First-principles data

Within DFT-r2SCAN, Ca₁₄MgAl (Amm2, No. 38) is found to have a quadrupole coupling size (Al) of 4.47 MHz and a highest NQR line (Al) of 1.33 MHz.
Within GW (G0W0@r2SCAN), Wadsley–Roth Nb₉O₂₁(PO₄) (I4̄, No. 82) is found to have a theoretical least direct gap of 4.13 eV, a quasiparticle weight at valence top of 0.74, a quasiparticle weight at conduction bottom of 0.79, a theoretical band gap with spin-orbit coupling of 4.01 eV and a theoretical least direct gap with spin-orbit coupling of 4.12 eV.
Within DFT-r2SCAN, PtInGa2 (Cmcm) is found to have a states at the Fermi level per eV per atom of its element (Pt 5d) of 0.14, a states at the Fermi level per eV per atom of its element (In 5s) of 0.078, a states at the Fermi level per eV per atom of its element (In 5p) of 0.14, a states at the Fermi level per eV per atom of its element (Ga 4s) of 0.045 and a states at the Fermi level per eV per atom of its element (Ga 4p) of 0.24.
CuGe₂As₃ (Cc, No. 9) was studied in DFT-r2SCAN, where its electrons per atom (filled shells, Cu 3d) equals 9.7, its band centre from the Fermi level (filled shells, Cu 3d) equals -3.10 eV, its electrons per atom (filled shells, Ge 4s) equals 1.4, its band centre from the Fermi level (filled shells, Ge 4s) equals -9.87 eV, its electrons per atom (filled shells, Ge 4p) equals 2.4 and its electrons per atom (filled shells, As 4s) equals 1.6.
Within DFT-r2SCAN, Tm2Os3Ga10 (P4/mbm) is found to have a resistivity times mean free path along worst axis of 75.8 ×10⁻¹⁶ Ω m².
Ca₂TiIrO₆ (P2₁/c, No. 14) was studied in DFT-r2SCAN, where its net moment equals 0.10 μB/atom.
Within DFT-r2SCAN, MgFeGe (Pnma, No. 62) is found to have a mean Bader charge (Mg) of 1.60 e, a mean Bader charge (Fe) of -0.04 e and a mean Bader charge (Ge) of -1.56 e.
Tl₃OsBr₂Cl₆ (C2/m, No. 12) was studied in DFT-HSE06, where its theoretical least direct gap equals 0.76 eV.
K2GaI3 (Immm) was studied in r2SCAN+rVV10, where its hole mass (along b) equals 0.36 m_e and its hole mass (along a) equals 2.8 m_e.
Within DFT-r2SCAN, Nb5Mo4Al (P4/mmm) is found to have an interband ε2 (0.5 eV) of 114, an interband ε2 (0.75 eV) of 79, an interband ε2 (1 eV) of 56, an interband ε2 (1.25 eV) of 47, an interband ε2 (1.5 eV) of 40 and an interband ε2 (2 eV) of 32.
ScRuGa₃ (Pm3̄m, No. 221) was studied in DFT-r2SCAN, where its states at the Fermi level equals 0.26 per eV per atom.
Sc₂Mn₂Fe₁₅ (R3̄m, No. 166) was studied in DFT-r2SCAN, where its plasma frequency equals 3.37 eV, its rms Fermi velocity equals 2.85 ×10⁵ m/s, its resistivity times mean free path equals 18.0 ×10⁻¹⁶ Ω m², its lowest plasma frequency equals 3.20 eV, its highest plasma frequency equals 3.68 eV and its resistivity times mean free path along best axis equals 15.1 ×10⁻¹⁶ Ω m².